Formula, Symmetry, Case, Functional, Remark, Result, expt.
gas-phase reaction PCl2(SMe) → PCl2 + SMe, -, -, CCSD(T)//PBE0-D3(BJ), not checked against measurements, BDE_298 255.7 kJ mol⁻¹, -
N adatom on clean Pt(111), -, adsorbate surface density 0.94 × 10¹⁸ m⁻², vdW-DF2, the same calculation in r2SCAN+rVV10 missed its lab check, Ead (negative values indicate attraction to the surface) -4.57 eV; binding energy relative to ½ N2 (negative = more stable than ½ N2) 0.55 eV, -
diffusion of the Al interstitial or interstitialcy along the Σ5 (001) twist grain boundary in diamond-cubic Si, -, charge state +1, DD-PBE0, not checked against measurements; no finite-size charge correction; not relaxed in its magnetic state, "migration barrier along the easiest direction, referenced to bulk 0.27 eV", -
glassy GeO2, -, "reaction Ge-O + H2 → Ge-H + H-O of one molecule with one Ge-O bond, one bond chosen as representative, 1.74 Å long, coordination 4 O at the attacked Ge and 2 Ge at the leaving O, angle at that O 126°", PBE0-D3(BJ) on r²SCAN+rVV10 geometries, "barely checked against measurements; a learned potential made the glass; probably about 0.2 eV too low, to judge by coupled cluster on molecules; reducing the cations instead may be far more favourable", transition-state energy relative to the gas-phase molecule and pristine glass 2.17 eV; reaction barrier measured from the molecule's most stable state beside the bond 2.27 eV, -
reaction Mo(N(CH3)2)4(g) + 8/7 HCHO(g) → Mo(s) + 24/7 HN(CH3)2(g) + 4/7 HCN(g) + 8/7 CO(g) + 4/7 CH3(g), -, -, ωB97M-V with measured sublimation enthalpies, this method missed its lab check, "change in enthalpy on reaction, ΔH, at 298 K -0.56 eV", -
gaseous [SnF2]2, -, -, PBE0-D3(BJ), -, μ 0.03 D; HOMO energy level -8.23 eV; computed ΔE_HOMO-LUMO 6.13 eV; zero-point vibrational energy 20.4 kJ mol⁻¹; S°_298 395 J/(mol K); harmonic vibrational frequency of the most intense IR band 392 cm-1, -
gas-phase ligand exchange between SiHCl3 and Al(C2H5)3 to form SiHCl2CH2CH3 and Al(C2H5)2Cl, -, -, ωB97M-V//ωB97X-D3(BJ), not checked against measurements, "enthalpy of activation at 298 K (singlet pathway, from separated reactants) 48.8 kJ mol⁻¹", -
Ni5La2B4, "C2/m, No. 12", r2SCAN-optimized geometry with lattice parameters b < c < a, r²SCAN + Boltzmann transport with a constant relaxation time, this method missed its lab check on Hall coefficients for a constant mean free path; so anisotropic that a polycrystal's value can lie far from the mean, "orientation-averaged normal Hall coefficient at 295 K (low field, negative for n-type conduction) -1.07 ×10⁻¹⁰ m³/C", -
gas-phase dissociation RhMeF2⁻ → RhMeF + F⁻, -, -, ωB97M-V//ωB97X-D3(BJ), not checked against measurements, D(0 K) 3.39 eV, -
isolated neutral Fe–Hf atom pair, -, "classical trajectories on the repulsive branch of the lowest potential curve found, at the stated c.m. energy", scalar-relativistic ωB97M-V, not checked against measurements, momentum transfer cross-section σmt at a collision energy of 100 eV 3.78 Å²; momentum transfer cross-section σmt at a collision energy of 300 eV 2.53 Å²; momentum transfer cross-section σmt at a collision energy of 1000 eV 1.50 Å²; momentum transfer cross-section σmt at a collision energy of 3000 eV 0.837 Å², -
Y-substituted polar orthorhombic HfO2 with Y on 6.25% of cation sites and 1.56% of the O sites vacant to compensate it, -, "single-domain (001) epitaxial film at +1% in-plane biaxial strain, single Hf30Y2O63 SQS, 1 ∥ long axis, 3 ∥ polarization defined relative to the fluorite phase", DFT (r2SCAN), not checked against measurements, second-order elastic constant C11 305 GPa; second-order elastic constant C22 383 GPa; second-order elastic constant C33 376 GPa; second-order elastic constant C23 119 GPa; second-order elastic constant C13 88 GPa; second-order elastic constant C12 109 GPa, -
Si–O scission by HF(aq) + H3O⁺(aq) in the SiF3-OGe(OH)3 cluster representing the oxide of SiGe, -, "reactants plus 3 explicit H2O, preformed etchant complex conc. 1 M, associative mechanism", ωB97M-V/C-PCM//B3LYP-D4, this method missed its lab check, "ΔG of the reactant complex vs. separated reactants (25 °C) 28.8 kJ mol⁻¹; free energy of TS1 (Si–F formation with H transfer) relative to the isolated reactants at 25 °C 49.9 kJ mol⁻¹; ΔG(INT1, adduct) at 25 °C relative to separated reactants 37.6 kJ mol⁻¹; free energy of the second transition state (formation of the Si–O bond) relative to the isolated reactants at 25 °C 57.6 kJ mol⁻¹; ΔG(IM2) relative to isolated reactants (adduct, T = 25 °C) 59.6 kJ mol⁻¹; relative Gibbs energy of intermediate 3 (adduct, 25 °C, separated reactants = 0) 40.1 kJ mol⁻¹", -
"amorphous multicomponent oxide with In, Ga and Zn cations in a mole ratio of 4:2:3", -, "O atom (bonded to 1 In, 1 Ga and 1 Zn; 2.73 Å from the defect) at an O vacancy holding two H (charge +2; as one H on metal and a hydroxyl; the missing O was bonded to 2 In and 2 Ga; nearest metals Ga at 1.8 Å, Ga at 2.2 Å, In at 2.4 Å, In at 2.5 Å and Zn at 3.5 Å)", DFT (r2SCAN), "not checked against measurements; a learned potential made the glass; without the cell's charged background, about 0.2 eV higher per unit of positive charge; with the core hole its sign may differ", "O 1s XPS binding energy shift (initial-state approximation) referenced to the mean of all O sites in the defect-free film 0.27 eV; O 1s binding energy shift in the initial-state approximation, relative to the same atom without the defect 0.55 eV", -
gas-phase reaction Se(tBu)2 → Se(tBu) + tBu, -, -, a collision-limit estimate on r²SCAN-D4//PBE0-D3(BJ), not checked against measurements, "log10 k∞ (s⁻¹), upper bound, 200 °C -2.4; log10 k∞ (s⁻¹), upper bound, 300 °C 1.6; log10 k∞ (s⁻¹), upper bound, 400 °C 4.3", -
tantalum-doped 2H-MoSe2 (P63/mmc) at a doping level of 3.2×10²⁰ atoms/cm³ (2% Mo-site substitution), -, "layered crystal in bulk form, neutral dopant superlattice, r2SCAN+rVV10 cell parameters of the undoped host, SOC excluded", LAK on r²SCAN+rVV10 geometries, the same calculation in HSE06 missed its lab check, optical effective mass along c of the undoped host in the rigid-band approximation at the same hole concentration 1.14 m₀; Drude optical mass transverse to c for the rigid valence bands of the undoped host with the same number of holes 0.869 m₀, -
ZnInGaO4, R3m, "Cr on Ga's site, ordered model, charge +1, 2 unpaired electrons, no free-carrier scattering, averaged over directions", PBEsol (partly with r²SCAN force constants) + T-matrix and Boltzmann transport, "the same calculation in r2SCAN missed its lab check on dopants that give free carriers; the defect's scattering is probably a little low; leaves out scattering by the defect's spin or reorientation; the real, disordered material conducts heat much less well", "phonon thermal conductivity at 300 K and a defect density of 1 × 10¹⁷ cm⁻³ 23.2 W/m·K; phonon thermal conductivity at 300 K and a defect density of 1 × 10¹⁸ cm⁻³ 23.2 W/m·K; lattice heat conductivity for 1 × 10¹⁹ defects per cubic centimeter at 300 K 23.1 W/m·K; phonon thermal conductivity at 300 K and a defect density of 1 × 10²⁰ cm⁻³ 22.3 W/m·K; kL (300 K, defect conc. 1e21 cm⁻³) 18.1 W/m·K", -
CdTe, "F-43m, No. 216", -, DFT (r2SCAN), on a k-mesh that may miss the band edges, computed band gap energy Eg 1.16 eV, band gap = 1.5 eV (bulk)
an antiparallel bilayer of HfSe2 on ZrSe2 in AbC BaC stacking, -, "sites lettered from the bottom, anions in capitals, strained to a common lattice", rev-vdW-DF2, not checked against measurements, computed bandgap 0.29 eV, -
elementary step SiCl2N(CH3)2* + * → N(CH3)2* + SiCl2* on Si-terminated Mo3Si(110), -, -, rev-vdW-DF2, not checked against measurements, "surface reaction energy ΔE, each adsorbate in its own cell 0.38 eV", -
amorphous SiO2 surface bearing 4.1 OH per square nanometer, -, "etch step (*O)SiF3 + CH3F(g) → *OCH3 + SiF4(g) (CH3F breaking the last Si-O back bond; once the site has reacted with 2 HF), four-coordinate Si site, Si-F = 1.56/1.57/1.57 Å and Si-O = 1.60 Å in the initial state, 1.60 Å bond dissociates, 1.45 nm² periodic cell", r²SCAN+rVV10, "one patch of a glass that a learned potential made; one site of one small amorphous model; the surface is metastable, as it has a lower form", length of the new oxygen–carbon bond in the reaction product 1.44 Å, -
Se diffusion along the Σ5 (310)[001] symmetric tilt grain boundary in fcc Ag, -, -, RPBE, the same calculation in r2SCAN missed its lab check, Q ∥ [1-30] (incl. any defect formation) 0.75 eV, -
wurtzite BeO, P63mc, "Si on Be's site, charge +2, no free-carrier scattering, 1e20 defects/cm³, averaged over directions", r²SCAN + T-matrix and Boltzmann transport, this method missed its lab check on dopants that give free carriers; the defect's scattering is probably a little low, LTC at 300 K with a 20 nm boundary MFP 43.0 W/m·K; LTC at 300 K with a 100 nm boundary MFP 92.1 W/m·K; LTC at 300 K with a 1000 nm boundary MFP 151 W/m·K, -
gaseous SiFClBrI, -, name: bromochlorofluoroiodosilane, ωB97X-D3(BJ), -, Hirshfeld atomic charge of Si 0.34 e; Hirshfeld atomic charge of F -0.18 e; Hirshfeld atomic charge of Cl -0.08 e; Hirshfeld atomic charge of Br -0.06 e; Hirshfeld atomic charge of I -0.02 e, -
Mo replacing Ti at the (011) twin boundary in C54-phase TiSi2, -, "substituting on the most open Ti site, one solute atom per 1.13 nm², with a the shortest axis and c the longest", DFT (r2SCAN), not checked against measurements, "solute segregation energy, referenced to a substitutional site in bulk TiSi2 (negative values favour segregation) 0.23 eV", -
a single Ru adatom at a close-packed step of Ta(110), -, -, transition-state theory on PBEsol, the same calculation in r2SCAN+rVV10 missed its lab check on barriers, per-path rate constant for interlayer hopping down the step at 25 °C 7.5e-20 s⁻¹; per-path rate constant for interlayer hopping down the step at 100 °C 1.5e-13 s⁻¹; per-path rate constant for interlayer hopping down the step at 250 °C 2.3e-06 s⁻¹; per-path rate constant for interlayer hopping down the step at 400 °C 0.022 s⁻¹, -
the gas-phase ion-pair formation e⁻ + Co(NH2)2 → Co(NH2)⁺ + NH2⁻ + e⁻, -, -, ωB97M-V//ωB97X-D3(BJ), not checked against measurements, 0 K thermochemical limit for the reaction 10.11 eV, -
the gas-phase dissociative ionization e⁻ + Rh(hfac)(CO) → Rh(hfac) + CO⁺ + 2 e⁻, -, hfac: hexafluoroacetylacetonato, ωB97M-V//ωB97X-D3(BJ), not checked against measurements; a ground state's spin is unsure, 0 K thermochemical limit for the reaction 16.09 eV, -
Cu, "Fm-3m, No. 225", "freestanding (110) thin film (t = 0.76 nm), 6 atomic planes, ordered array of 5.5 H adatoms per nm² on the upper surface", DFT (r2SCAN), this method missed its lab check on elements' work functions, average work function of the top and bottom surfaces 4.67 eV, -
gas-phase EI fragmentation pathway RuCl2Br + e⁻ → RuClBr + Cl⁺ + 2e⁻, -, -, CCSD(T)//ωB97X-D3(BJ), not checked against measurements, 0 K thermochemical limit for the reaction 15.34 eV, -
monoclinic Ga2O3, -, Au interstitial, r²SCAN with HSE06 band edges, a lower state may be missing; an unsure finite-size correction, "0–0 transition energy for electron capture starting from charge state +3 2.84 eV; relaxation energy E_rel (electron capture, initial charge +3) 1.74 eV; average phonon energy ⟨ħω⟩ for electron trapping at a defect of charge +3 53 meV; classical barrier for nonradiative electron capture in the +3 charge state 0.18 eV; PL FWHM (300 K, electron capture, initial charge +3) 0.81 eV", -
the reaction Mo(NH)Cl2* → MoNCl2* + H* on Mo/N-terminated β-Mo2N(001), -, -, harmonic transition-state theory on RPBE//rev-vdW-DF2, "the barrier may be too low, as DFT didn't follow the whole path", "log10 of the rate constant of the forward reaction in s⁻¹ at 200 °C 4.4; log10 of the rate constant of the forward reaction in s⁻¹ at 300 °C 5.8; log10 of the rate constant of the forward reaction in s⁻¹ at 400 °C 6.8; log10 of the reverse rate coefficient in s⁻¹ per surface site at 300 °C, for unit coverages of the reacting species 3.6", -
"2 QL α-In2Se3 film (AcBbA BcCaB from bottom to top, four-coordinate sides face to face)", -, "out-of-plane pressure of 1 GPa, stacking labeled bottom to top, anions in uppercase", optB86b-vdW, "not checked against measurements; a layer's own planes slip at some shifts, so it may keep its form only by symmetry", valence band edge referenced to the upper vacuum level -6.459 eV; conduction-band minimum (CBM) measured from the upper-surface vacuum level -5.968 eV, -